Computed values

With an optimally tuned hybrid (PBE-based), we obtain for SrZnVN3 (Cc) a tuned short-range exact-exchange mixing parameter of 12.3 % and a ⟨r²⟩ − ⟨r⟩² of the Wannier function used for tuning of 1.98 Å².

Calculations on Mg₅Sc₃ (Im-3m) with isotropic Eliashberg theory in PBEsol yield an isotropic Eliashberg Tc of 0.0 K.

Calculations on CuTb₃GeO₇ (P6₃) with r2SCANh yield a mean atomic volume of 12.1 Å^3/atom.

With r2SCAN, we obtain for Bi₃Sr (Pm-3m) a mean atomic volume of 32.2 Å^3/atom.

Calculations on ThP₂S₆ (P4₂/m) with HSE06+D3 yield a calculated lowest direct bandgap of 3.73 eV, a ρ of 3.62 g cm⁻³ and an energy relative to competing phases of -20 meV/atom.

With r2SCAN+rVV10, we obtain for CsLuCdSe3 (Cmcm) a total magnetic moment per atom of 0.00 μ_B/atom.

With r2SCAN, we obtain for Rh₂ZrLu (Fm-3m) a ρ of 10.83 g cm⁻³, an energy relative to competing phases of 44 meV/atom, a cohesion energy of 6.13 eV atom⁻¹ and an electronic DOS g(EF) of 0.79 per eV per atom.

With r2SCAN, we obtain for LuCsO₂ (P6₃/mmc) a bulk modulus B of 92 GPa.